Computed values

r²SCAN predicts that Sr2NiSi [Amm2] has a plasma frequency of 1.49 eV, a rms Fermi velocity of 2.28 ×10⁵ m/s, a resistivity times mean free path of 57.3 ×10⁻¹⁶ Ω m², a lowest plasma frequency of 0.97 eV, a highest plasma frequency of 2.12 eV and a resistivity times mean free path along best axis of 30.4 ×10⁻¹⁶ Ω m².
r²SCAN+rVV10 predicts that PSe$_{2}$TeY$_{4}$ [P2/m, No. 10] has a bulk modulus of 80 GPa.
r²SCAN gives Ba3SrCa2W2O12 [P1] a density of 6.48 g/cm³.
r²SCAN predicts that BiTi$_{6}$V [Amm2, No. 38] has a largest spin moment within a sphere of 1.96 μB.
r²SCAN predicts that Ni$_{12}$P$_{7}$Tm$_{2}$ [P$\bar{6}$, No. 174] has a states at the Fermi level per eV per atom of its element (Tm 5d) of 0.39, a states at the Fermi level per eV per atom of its element (Ni 3d) of 0.55 and a states at the Fermi level per eV per atom of its element (P 3p) of 0.28.
r²SCAN gives CaLa2YCo [P4/mmm] an interband ε2 (0.5 eV) of 61, an interband ε2 (0.75 eV) of 48, an interband ε2 (1 eV) of 35, an interband ε2 (1.25 eV) of 27, an interband ε2 (1.5 eV) of 18 and an interband ε2 (2 eV) of 15.
r²SCAN gives Mn$_{5}$Sb [Cmmm, No. 65] a mean Bader basin volume (Mn) of 14.1 Å³ and a mean Bader basin volume (Sb) of 24.0 Å³.
r²SCAN predicts that As$_{2}$BaFeRu [I$\bar{4}$m2, No. 119] has a states at the Fermi level per eV per atom of its element (Ba 5d) of 0.099, a states at the Fermi level per eV per atom of its element (Fe 3d) of 0.29, a states at the Fermi level per eV per atom of its element (Ru 4d) of 0.44, a states at the Fermi level per eV per atom of its element (As 4s) of 0.007 and a states at the Fermi level per eV per atom of its element (As 4p) of 0.085.
r²SCAN predicts that Ge2TeS [P21/m] has a hole mass (at 3° from the normal to the bc plane) of 0.11 m_e, a hole mass (along b) of 0.18 m_e and a hole mass (at 3° from c) of 0.54 m_e.
r²SCAN predicts that Li$_{3}$Pd$_{4}$Sb [I4/mmm, No. 139] has a quadrupole coupling size (Sb) of 70.5 MHz and a highest NQR line (Sb) of 21.1 MHz.
r²SCAN+rVV10 gives AlPSe$_{4}$ [P222, No. 16] a mean Bader charge (Al) of 2.24 e, a mean Bader charge (P) of 0.52 e and a mean Bader charge (Se) of -0.69 e.
r²SCAN+rVV10 gives Br$_{2}$F$_{2}$Ta [Immm, No. 71] a gap slope with pressure of -47.9 meV/GPa, a theoretical gap slope with log volume of 0.81 eV, a theoretical least direct gap slope with log volume of 0.29 eV and a hydrostatic bulk modulus of 17.0 GPa.
r²SCAN+rVV10 predicts that BaSbBr [P21/m] has a quadrupole coupling size (Sb) of 646 MHz, a highest NQR line (Sb) of 193 MHz, a field gradient Vzz (Br) of -4.27 ×10²¹ V/m², a field gradient's asymmetry (Br) of 0.32, a quadrupole coupling size (Br) of 31.9 MHz and a highest NQR line (Br) of 16.2 MHz.
r²SCAN predicts that GaHf$_{4}$Pt [P4/mcc, No. 124] has a magnetic moment of 0.04 μB/atom.
r²SCAN+U predicts that Cr$_{2}$O$_{5}$V [I4$_{1}$/amd, No. 141] has an elastic constant (C11) of 353 GPa, an elastic constant (C12) of 157 GPa, an elastic constant (C13) of 120 GPa, an elastic constant (C33) of 215 GPa, an elastic constant (C44) of 69.0 GPa and an elastic constant (C66) of 67.5 GPa.
r²SCAN gives W3CoB4 [Pmm2] a colour CIELAB (L*) of 78, a colour CIELAB (a*) of -1, a colour CIELAB (b*) of 4 and a colour CIELAB (C*) of 4.
r²SCAN gives AsOPtY [P4/nmm, No. 129] a colour CIELAB (L*) of 52, a colour CIELAB (a*) of 1, a colour CIELAB (b*) of -21 and a colour CIELAB (C*) of 21.
r²SCAN gives Sc2Ag [I4/mmm] a nearest neighbours (Sc–Ag) of 2.95 Å.
r²SCAN predicts that Sc4SnSbO [Cmcm] has an interband ε2 (3 eV) of 11 and an interband ε2 (5 eV) of 9.8.
r²SCAN gives perovskite-type NdRh3B an interband ε2 (3 eV) of 16 and an interband ε2 (5 eV) of 9.9.
r²SCAN+rVV10 gives Rb3Y3PuSe8 [R-3m] a site moments (Pu) of 4.19 μB.
r²SCAN+U gives CaO$_{12}$P$_{3}$V$_{2}$ [C2, No. 5] an elastic constant (C46) of -0.7 GPa.
HSE predicts that I$_{6}$In$_{2}$NaU [R3, No. 146] has a sizes of the largest moments within atomic spheres (U) of 2.85 μB.
r²SCAN predicts that AlBaGe$_{2}$Zn [I$\bar{4}$m2, No. 119] has a field gradient Vzz (Ba) of 2.20 ×10²¹ V/m², a field gradient's asymmetry (Ba) of 0.00, a quadrupole coupling size (Ba) of 12.6 MHz, a highest NQR line (Ba) of 6.29 MHz, a field gradient Vzz (Zn) of -0.42 ×10²¹ V/m² and a field gradient's asymmetry (Zn) of 0.00.
r²SCAN gives BiCGeSc$_{4}$ [Cmcm, No. 63] a states at the Fermi level per eV per atom of its element (Sc 3d) of 1.10, a states at the Fermi level per eV per atom of its element (Ge 4s) of 0.008, a states at the Fermi level per eV per atom of its element (Ge 4p) of 0.089, a states at the Fermi level per eV per atom of its element (C 2p) of 0.044, a states at the Fermi level per eV per atom of its element (Bi 6s) of 0.007 and a states at the Fermi level per eV per atom of its element (Bi 6p) of 0.045.
r²SCAN gives NaO$_{4}$PSr [Pnma, No. 62] a volume of 13.3 Å³/atom.
r²SCAN predicts that ScZr2Ni [P4mm] has a log moment slope with log volume of 5.62 and a hydrostatic bulk modulus of 84.2 GPa.
r²SCAN predicts that AuGaIrLa$_{2}$ [P2$_{1}$/m, No. 11] has an absorption of a small sphere in water (400 to 700 nm) of 17 μm²/μm³ and an absorption of a small sphere in water (700 to 1350 nm) of 6.2 μm²/μm³.
r²SCAN predicts that Ga$_{3}$PdZr$_{2}$ [Cm, No. 8] has a theoretical band gap of 0.00 eV.
r²SCAN gives Bi$_{3}$GaPd$_{12}$ [P4/mmm, No. 123] a reflectance (450 nm) of 65 %, a reflectance (550 nm) of 67 %, a reflectance (633 nm) of 65 % and a reflectance (650 nm) of 65 %.
r²SCAN+U+rVV10 predicts that Br$_{8}$Fe$_{2}$Sn [C2/m, No. 12] has an electron mass (along c) of 4.1 m_e and an electron mass (along b) of 37 m_e.
r²SCAN predicts that CuSb [P63/mmc] has a quadrupole coupling size (Sb) of 101 MHz and a highest NQR line (Sb) of 30.2 MHz.